{"formula": "first transition state in the aqueous cleavage of the Si-O bond of SiF3-OH by H3PO4", "case": "3 further explicit waters, etchant at 1 mol/L, associative path; at this point: Si-O forms", "xc": "B3LYP-D4/C-PCM", "modulus of the imaginary frequency ω_i [cm-1]": 101}
{"formula": "adsorbate-free Rh(111) surface", "case": "ordered monolayer of the carboxylic acid C5H10O2 (R-COOH → RCOO* + ½ H2, R = butyl)", "xc": "rev-vdW-DF2", "remark": "this kind of calculation missed its lab check", "most stable coverage by energy per molecule (among 4.02, 4.6 and 5.36) [molecules/nm²]": 4.60}
{"formula": "missing O atom with 2 H atoms added, near the boundary of amorphous La2O3 on amorphous SiO2", "case": "1.8 Å into the amorphous La2O3 from interface 1", "xc": "r2SCAN meta-GGA", "remark": "one site in one model; the defect moves or rebonds away from this site; a lower structure may be missing; the passivant doesn't stay bonded at the defect; an unsure charge correction; its depth differs with its charge; not checked against measurements", "E_bind(2 H) referenced to free atoms, positive for binding, at E_F = E_V of a-La2O3 [eV]": 9.18, "passivation energy gain relative to 2 free H atoms (positive = bound), for a midgap Fermi level in a-La2O3 [eV]": 5.45}
{"formula": "5-atom titanium nucleus on the surface of monolayer MoTe2", "case": "lowest heaped or upright form", "xc": "r2SCAN+rVV10", "shortest intracluster Ti–Ti distance [Å]": 2.50, "shortest distance to a surface Te atom [Å]": 2.71, "Bader net charge on the supported cluster (positive = electron-deficient) [e]": 2.17, "total Hirshfeld spin moment of the cluster [μ_B]": 5.6, "adhesion energy from a single-point free-cluster reference at the supported geometry (positive if bound) [eV]": 5.12}
{"formula": "In-Ga-O in the amorphous phase (In:Ga at. ratio 2:1)", "case": "13 O atoms (those within 4 Å of the defect) at an O vacancy (charge 0; the missing O was bonded to 2 In and 1 Ga; nearest metals In at 1.7 Å, Ga at 1.9 Å, In at 2.4 Å, In at 3.4 Å and In at 3.4 Å)", "xc": "r2SCAN meta-GGA", "remark": "not checked against measurements; a learned potential made the glass; it may ionize in a larger cell", "average defect-induced change in the initial-state O 1s binding energy of the same atoms [eV]": 0.05}
{"formula": "cubic IrAl", "sg": "Pm-3m, no. 221", "case": "vacancy-assisted Au migration, on Al's site, paired with a vacancy of Al", "xc": "r2SCAN meta-GGA", "Bader charge on Au in the most stable configuration [e]": -0.36, "μ(Au) in the lowest-energy state [μ_B]": 0, "defect relaxation volume in the ground state [Å3]": -1.0, "shortest Au-Ir distance in the lowest-energy state [Å]": 2.69, "shortest Au-Al distance in the lowest-energy state [Å]": 2.94}
{"formula": "zincblende Si0.5Ge0.5", "case": "substitutional P on the Ge site, an ordered alloy, charge +1, Td symmetry, local vibrational mode: the highest of 2, 3-fold degenerate", "xc": "RPBE at r2SCAN's lattice", "vibrational wavenumber in the harmonic approximation using a cell with 64 sites and a single k point [cm-1]": 424}
{"formula": "amorphous In-Ga-Zn oxide (In:Ga:Zn = 1:4:1)", "case": "Zn atom (bonded to 5 O at 1.97 to 2.19 Å), defect-free, quenched sample 4", "xc": "r2SCAN meta-GGA", "remark": "such values missed their lab check; a learned potential made the glass", "C_Q (e²qQ/h) of ⁶⁷Zn [MHz]": 20.6, "asymmetry parameter of the nuclear quadrupole interaction": 0.55}
{"formula": "bare Ir(111) slab", "case": "C atom (bonded to H, 2 C and Co; C-C 1.50 to 1.51 Å, C-Co 2.02 Å) of intact adsorbed CoCp2, coverage 0.98 per nm²", "xc": "r2SCAN ΔSCF on r2SCAN+rVV10 geometries", "remark": "not checked against measurements; partly dissociated, with a bond stretched by over 18%; may be in another magnetic state", "shift in C 1s core ionisation energy (binding energy plus adsorbate-free surface work function) relative to carbon attached to 4 H in CH4 gas [eV]": -1.97, "initial-state C 1s binding energy shift (vs. C bound to 4 H in gaseous CH4, work function of the adsorbate-free surface added) [eV]": 2.27, "final-state (FS) term of the C 1s CLS (ref. C bound to 4 H in CH4 gas, adsorbate-free surface WF added) [eV]": -4.24}
{"formula": "fluorine-doped TiO2 in the anatase (I41/amd) structure (F on 0.781% of O sites, 4.6×10²⁰ F atoms per cm³)", "case": "periodic array of neutral dopants, at the undoped r2SCAN lattice, no spin-orbit coupling", "xc": "LAK on r2SCAN geometries", "remark": "not checked against measurements", "rms electron–impurity matrix element times supercell volume at momentum transfer 0.66 Å⁻¹, 0.12 eV from the band edge [eV Å³]": 4}
{"formula": "amorphous In-Ga oxide (In:Ga = 3:1)", "case": "O atom (bonded to 1 In and 3 Ga; 2.74 Å from the defect) at an O vacancy holding one H (charge -1; as H on metal; the missing O was bonded to 3 In and 1 Ga; nearest metals In at 1.9 Å, In at 2.0 Å, Ga at 2.1 Å, In at 2.7 Å and Ga at 3.7 Å)", "xc": "HSE06 on r2SCAN geometries", "remark": "such values missed their lab check; a learned potential made the glass; it may ionize in a larger cell; metals trap two of the electrons, and in HSE06 such forms are almost never as stable as charge +1", "¹⁷O quadrupole coupling C_Q (eQV_zz/h) [MHz]": 2.35}
{"formula": "the reaction NiCp(NO)* → Ni(Cp)* + NO* on Ni/Si-terminated NiSi(111) precovered with 5.2 CH3 per nm²", "case": "1.16 nm² cell", "xc": "optB88-vdW//rev-vdW-DF2", "remark": "the same calculation in rev-vdW-DF2 missed its lab check on clean surfaces' barriers; the layer rearranges into a higher form than its reference, and a lower one may exist", "transition-state energy relative to the gas-phase reactant [eV]": -0.59, "E_TS(covered) − E_TS(clean), both relative to the gas phase [eV]": 1.98}